r²SCAN gives ScAuSnS3 in Cmcm (on the lattice of YAuSnS3) a hole eff. mass (directional harmonic avg.) of 0.337 m0.
HSE gives Ti2SiGeO8 in I-4m2 a theoretical bandgap of 4.42 eV.
HSE predicts that Sc2Rh4CdAl in P4/mmm (on the lattice of Sc2Rh4TlAl) has a DOS within ~0.2 eV of EF of 0.253 states/eV per atom.
r²SCAN predicts that Sn6GeSi5 in P3m1 (under biaxial strain of +0.75% in the (11-20) plane) has a cell parameter a of 4.256 Å, a unit-cell edge length c of 21.29 Å, a calculated density of 4.630 g cm⁻³, an average nearest-neighbor distance of 2.550 Å, a shortest Si–neighbor distance in the first coordination shell of 2.385 Å and a maximum first-shell bond length around silicon of 2.630 Å.
WC gives Sr2CaPBi in P4/mmm (P = 1.5 GPa) a theoretical bandgap of 0.00 eV.
PBEsol+DMFT gives Co6Li2CdSi3 in Cmmm a long-time d-shell moment in the paramagnet (maximum over sites) of 0.162 μ_B, a maximum short-time (τ = 0) d-shell moment of 1.331 μ_B and a quasiparticle mass enhancement of 1.455.
HSE gives HfTiCoIn in P4mm (remark: doubtful) a theoretical bandgap of 0.00 eV.
HSE06+D3(BJ) predicts that Si2HCl5 in P21/c has a volume of 26.0 Å3/atom.
GGA-PBEsol gives ordered Cd0.25Hg0.75S in Pc a formation enthalpy of -0.28 eV per atom.
HSE06+D3(BJ) predicts that C5H5BrClN in Pca21 (P = 1 GPa) has a theoretical bandgap of 4.03 eV.
r²SCAN gives La2SbTe in Cmme a volume of 34.8 Å3/atom.
MACE-MPA-0 (machine-learned potential) gives B5AlN4As2 in R3 a G_Hill of 59.79 GPa, a Hill Young's modulus EH of 155.5 GPa, a second-order elastic constant C11 of 256.7 GPa, a second-order elastic constant C12 of 102.0 GPa, a second-order elastic constant C13 of 76.92 GPa and a second-order elastic constant C33 of 171.8 GPa.